DFT results

At2Zr (P21/m)
functional: r²SCAN+rVV10
mean Bader charge (Zr): 1.15 e
mean Bader charge (At): -0.58 e

C22H15Cl2O6P (P1)
functional: r²SCAN+rVV10
mean Bader basin volume (C): 10.5 Å³
mean Bader basin volume (H): 6.0 Å³
mean Bader basin volume (P): 5.1 Å³
mean Bader basin volume (O): 16.4 Å³
mean Bader basin volume (Cl): 32.2 Å³